crystal, symmetry, system, theory, ionization potential [eV]
AgF₂Na, R3̄m, "(010) surface, film thickness 9.8 Å", r²SCAN, 5.78